DFT results

Crystal  Symmetry  System  Theory  Result  experimental value
trigonal BaAg$_2$MnV$_2$O$_8$  P-3  -  r2SCAN+U  D$_{calc}$ 5.43 g/cm³; signed distance to the hull of all other phases (positive above) 8 meV atom⁻¹  -
hexagonal Ti$_2$MnFe$_3$  P6$_3$/mmc  -  r²SCAN  D$_{calc}$ 6.51 g/cm³; signed distance to the hull of all other phases (positive above) 11 meV atom⁻¹; cohesion energy 4.61 eV/atom; density of states at the Fermi energy 0.47 per eV per atom  -
Ni3FeS4  P-43m  -  r²SCAN  D$_{calc}$ 4.39 g/cm³; signed distance to the hull of all other phases (positive above) 43 meV atom⁻¹; cohesion energy 4.26 eV/atom; density of states at the Fermi energy 0.50 per eV per atom  -
tetragonal KAg$_2$Te$_2$  I4/mmm  -  r2SCAN+rVV10  D$_{calc}$ 5.90 g/cm³; signed distance to the hull of all other phases (positive above) 31 meV atom⁻¹; cohesion energy 2.92 eV/atom; density of states at the Fermi energy 0.40 per eV per atom  -
BiPd2Te3  P-3m1  -  r2SCAN+rVV10  D$_{calc}$ 8.87 g/cm³; signed distance to the hull of all other phases (positive above) 22 meV atom⁻¹; cohesion energy 3.49 eV/atom; density of states at the Fermi energy 0.51 per eV per atom  -
cubic LiAl$_5$S$_8$  F-43m  -  r²SCAN  D$_{calc}$ 2.64 g/cm³; signed distance to the hull of all other phases (positive above) 5 meV atom⁻¹; cohesion energy 4.39 eV/atom  Li0.5Al2.5S4 (alloy, spinel, Fd-3m): density 2.65 g/cm³ (X-ray density)
GdBiO3  R-3  -  r²SCAN  D$_{calc}$ 8.66 g/cm³; signed distance to the hull of all other phases (positive above) 81 meV atom⁻¹; cohesion energy 5.42 eV/atom  -
orthorhombic Nd$_2$Ti$_3$O$_8$I$_2$  Pbcn  -  r2SCAN+rVV10  D$_{calc}$ 5.51 g/cm³; signed distance to the hull of all other phases (positive above) 87 meV atom⁻¹  -
tetragonal LiCu$_2$SbS$_4$  I-42m  -  r2SCAN+rVV10  D$_{calc}$ 4.03 g/cm³; signed distance to the hull of all other phases (positive above) 18 meV atom⁻¹; cohesion energy 3.65 eV/atom  -
trigonal Sr$_3$ZnSb$_2$O$_9$  P-3m1  -  r²SCAN  D$_{calc}$ 6.18 g/cm³; signed distance to the hull of all other phases (positive above) 21 meV atom⁻¹; cohesion energy 4.82 eV/atom  -
orthorhombic V$_3$Mn$_4$Al  Pmmm  -  r²SCAN  D$_{calc}$ 6.12 g/cm³; signed distance to the hull of all other phases (positive above) 3 meV atom⁻¹; cohesion energy 4.10 eV/atom; density of states at the Fermi energy 0.35 per eV per atom  -
trigonal CrMnSb$_2$  P-3m1  -  r²SCAN  D$_{calc}$ 6.72 g/cm³; signed distance to the hull of all other phases (positive above) 5 meV atom⁻¹; cohesion energy 3.14 eV/atom; density of states at the Fermi energy 0.36 per eV per atom  -
rhombohedral Ba$_2$RhGe  R3m  -  r²SCAN  D$_{calc}$ 4.95 g/cm³; signed distance to the hull of all other phases (positive above) 47 meV atom⁻¹; cohesion energy 3.91 eV/atom; density of states at the Fermi energy 0.81 per eV per atom  -
orthorhombic Co$_2$Sc$_2$O$_3$Se$_2$  Immm  -  r²SCAN  D$_{calc}$ 4.90 g/cm³; signed distance to the hull of all other phases (positive above) 277 meV atom⁻¹; cohesion energy 5.45 eV/atom  -
hexagonal LaMn$_6$Ge$_6$  P6/mmm  -  r²SCAN  D$_{calc}$ 7.62 g/cm³; cohesion energy 3.79 eV/atom  -
CeScSi-type TbTiGe  -  spin-paired calculation  r²SCAN  D$_{calc}$ 7.32 g/cm³; density of states at the Fermi energy 1.416 per eV per atom  -
orthorhombic MnFeGa$_2$  Pmmm  -  r²SCAN  D$_{calc}$ 7.72 g/cm³; signed distance to the hull of all other phases (positive above) 14 meV atom⁻¹; cohesion energy 3.56 eV/atom; density of states at the Fermi energy 0.28 per eV per atom  -
trigonal YCuI  P-3m1  -  r2SCAN+rVV10  D$_{calc}$ 5.63 g/cm³; signed distance to the hull of all other phases (positive above) -15 meV atom⁻¹; cohesion energy 4.19 eV/atom; density of states at the Fermi energy 0.56 per eV per atom  -
cubic GdNi$_7$O$_{12}$  Im-3  -  r²SCAN  D$_{calc}$ 6.87 g/cm³; cohesion energy 4.92 eV/atom; density of states at the Fermi energy 0.15 per eV per atom  -
rhombohedral IrCu$_3$  R-3m  -  r²SCAN  D$_{calc}$ 12.78 g/cm³; signed distance to the hull of all other phases (positive above) 56 meV atom⁻¹; cohesion energy 4.63 eV/atom; density of states at the Fermi energy 0.50 per eV per atom  -
Cr3GeN  P-421m  -  PBEsol  D$_{calc}$ 7.45 g/cm³; density of states at the Fermi energy 0.78 per eV per atom  -
PrAu2Al  Pnma, orthorhombic  -  r²SCAN  D$_{calc}$ 11.04 g/cm³; signed distance to the hull of all other phases (positive above) 54 meV atom⁻¹; density of states at the Fermi energy 0.54 per eV per atom  -
BiCu3O6  Cmmm  -  r²SCAN  D$_{calc}$ 7.36 g/cm³; signed distance to the hull of all other phases (positive above) 95 meV atom⁻¹; cohesion energy 3.82 eV/atom; density of states at the Fermi energy 0.24 per eV per atom  -
rhombohedral Bi$_2$Po$_3$  R-3m  -  r2SCAN+rVV10  D$_{calc}$ 9.43 g/cm³; signed distance to the hull of all other phases (positive above) -35 meV atom⁻¹; cohesion energy 2.65 eV/atom; density of states at the Fermi energy 0.00 per eV per atom  -
cubic Y$_{12}$Ni$_6$Pb  Im-3  -  PBEsol  D$_{calc}$ 6.07 g/cm³; density of states at the Fermi energy 1.11 per eV per atom  -
cubic PuSn$_3$  Pm-3m  -  r²SCAN  D$_{calc}$ 9.77 g/cm³; signed distance to the hull of all other phases (positive above) -22 meV atom⁻¹; cohesion energy 3.68 eV/atom; density of states at the Fermi energy 0.93 per eV per atom  density 9.96 g/cm³ (AuCu3 type, from X-ray cell)
Rb2B12H12  Fm-3  -  r²SCAN  D$_{calc}$ 1.63 g/cm³; signed distance to the hull of all other phases (positive above) -112 meV atom⁻¹; cohesion energy 4.41 eV/atom  -
pyrochlore Eu$_2$Mo$_2$O$_7$  -  -  r²SCAN  D$_{calc}$ 7.07 g/cm³; signed distance to the hull of all other phases (positive above) 30 meV atom⁻¹; cohesion energy 5.91 eV/atom; density of states at the Fermi energy 1.07 per eV per atom  -
Ba3Te4O11  P-1  -  r2SCAN+rVV10  D$_{calc}$ 5.60 g/cm³; signed distance to the hull of all other phases (positive above) -12 meV atom⁻¹; cohesion energy 4.67 eV/atom  -
orthorhombic Ni$_7$Ge$_4$  Imm2  -  r²SCAN  D$_{calc}$ 8.80 g/cm³; signed distance to the hull of all other phases (positive above) 26 meV atom⁻¹; cohesion energy 4.61 eV/atom; density of states at the Fermi energy 0.52 per eV per atom  -
chalcopyrite CuInSe$_2$  -  -  r2SCAN+rVV10  D$_{calc}$ 5.77 g/cm³; signed distance to the hull of all other phases (positive above) -33 meV atom⁻¹; cohesion energy 3.58 eV/atom; density of states at the Fermi energy 0.00 per eV per atom  density 5.65 g/cm³ (chalcopyrite), cohesive energy 3.239 eV per atom (mass spectrometry)
rhombohedral Mg$_5$Ta$_3$N$_8$  R-3m  -  r²SCAN  D$_{calc}$ 7.78 g/cm³; signed distance to the hull of all other phases (positive above) 36 meV atom⁻¹; cohesion energy 5.72 eV/atom; density of states at the Fermi energy 0.16 per eV per atom  -